First-principles data

When the neutral Fe vacancy in TiFeIr2 (Fm-3m) is calculated with DFT-r2SCAN, the change in net spin moment caused by a single vacancy is -4.03 μ_B.

When RbKCuVSe4 (C2) is calculated with r²SCAN+rVV10, the enthalpy of formation is -1.0 eV per atom.

When VCr2C2H (P-3m1) is calculated with DFT-r2SCAN, the enthalpy of formation is -0.2 eV per atom.

When the (010) surface plane of Mn5GaN2 (Cmmm) is calculated with DFT-r2SCAN, the work function Φ is 3.8 eV.

We ran DFT-HSE06 on CaGaGeN3 (Cc) and found that its total magnetic moment per atom is 0.0 μ_B/atom.

We ran r²SCAN+rVV10 on LiBiSeI2 (P3c1) and found that its total magnetic moment per atom is 0.0 μ_B/atom.

We ran DFT-HSE06 on Bi2B3Br3 (P1) and found that its calculated direct band gap is 2.11 eV.

We ran DFT-r2SCAN on Li2HgSnTe4 (I-4) and found that its bulk elastic modulus is 25 GPa.

When the (201) surface plane of TeSe2 (C2) is calculated with r²SCAN+rVV10, the surface energy σ is 0.3 J/m^2.

We ran r²SCAN, from the Fermi surface on Ta3WCo8BeGa3 (Pm-3m) and found that its mean free-carrier plasma frequency ωpl is 3.03 eV.

We ran r²SCAN+rVV10, against HSE06's band edges on a H interstitial in CuCdBeAlTe4 (I-4) and found that its donor level below the CBM is 1.74 eV, its acceptor level above the VBM is 0.77 eV, its deepest defect energy level (above the VBM or below the CBM, whichever is closer) is 0.77 eV and its E_f(H_i⁺, EF = E_VBM) is 1.16 eV.

We ran DFT-r2SCAN on TlTi5O4Te2 (P4/mmm) and found that its volume per atom is 17 Å³/atom.

We ran DFT-r2SCAN on a He interstitial in Hf4Zr2SiN8 (I4/mmm) and found that its binding energy (BE) of one additional He atom is -0.57 eV, its ΔV on adding one He atom is 1.0 Å³ and its change in total magnetization of the cell upon insertion of one He atom is 0.00 μ_B.

We ran DFT-r2SCAN on PdHf15O32 (P1) and found that its bulk elastic modulus is 219 GPa.

We ran DFT-r2SCAN on Li2SnH6 (P4_2/mnm) and found that its volume per atom is 10 Å³/atom.

When BaCu2GeSe2S2 (P3121) is calculated with DD-r²SCANH with spin-orbit coupling, the smallest vertical gap relative to the band gap Eg, both from DD-r2SCANH is 0.00 eV.

When NiHf31O64 (Cmm2) is calculated with DFT-r2SCAN, the density is 10.31 g/cm^3, the formation energy ΔEcp relative to the most competing phases is 63 meV/atom and the E_coh per atom is 7.65 eV per atom.

When HgAl2Te4 (I-42m) is calculated with DFT-r2SCAN, the density is 5.56 g/cm^3, the formation energy ΔEcp relative to the most competing phases is 13 meV/atom and the E_coh per atom is 2.85 eV per atom. Measurements on HgAl2Te4 (defect chalcopyrite, I-4) find a density of 5.81 g/cm³ (structure assignment uncertain).

When silver (Cm) is calculated with r²SCAN+rVV10, the enthalpy of formation is 0.1 eV per atom.

When Li2Pd2Al (I4/mmm) is calculated with DFT-PBEsol, the volume per atom is 14 Å³/atom.

We ran DFT-r2SCAN on Zn5GeF12 (C2/m) and found that its stabilisation energy of the self-trapped hole relative to the delocalised hole is 1.51 eV and its energy of the self-trapped hole level above the valence band maximum is 3.14 eV.

When Gd3O(CO3)3(OH) (C2) is calculated with DFT-r2SCAN, the bulk elastic modulus is 99 GPa.

We ran DFT-r2SCAN on Fe3CuAl4 (P1) (remark: the magnetic order is undecided) and found that its maximum local magnetic moment is 2.50 μ_B, its volume magnetization μ0M is 0.00 T and its magnitude of the spin polarisation P at the Fermi energy is 0.00 %.

We ran DFT-r2SCAN on chalcopyrite ZnGeP2 (I-42d) and found that its shear modulus G is 55 GPa and its modulus of elasticity in tension is 136 GPa.

When HfRu(CN)6 (Fm-3m) is calculated with DFT-r2SCAN, the density is 2.40 g/cm^3, the formation energy ΔEcp relative to the most competing phases is 154 meV/atom and the E_coh per atom is 6.39 eV per atom.

We ran DFT-r2SCAN on the (310) surface plane of Nb4MoC5 (I4/m) and found that its r2SCAN energy change on adsorption of H2O without dissociation is -0.58 eV.

When K3Nb2O6F (I4/mmm) is calculated with DFT-HSE06, the calculated direct band gap is 3.89 eV and the calculated band gap with SOC is 2.98 eV.

We ran DFT-r2SCAN on Zr8AgAl2Pb4N4 (Pm) and found that its enthalpy of formation is -0.9 eV per atom.

We ran PET-MAD, on structures that it relaxed and DFT didn't on the (010) surface plane of OsSbSe (P2_1/c) (remark: on (010)) and found that its MLIP activation barrier Ea for H2 dissociation from the gas phase at MLIP-optimized geometries is 0.00 eV.

When the (10-1) surface plane of CsAgHfTe2S (P2_1/m) is calculated with r²SCAN+rVV10, the surface energy σ is 0.3 J/m^2.

We ran r²SCAN+U+rVV10 on the (001) surface of CuCrO4 (P21/m) and found that its VBM depth below vacuum is 8.8 eV.

We ran r²SCAN+rVV10 on Ni2Se3 (P-31c) and found that its shear modulus G is 38 GPa and its modulus of elasticity in tension is 98 GPa.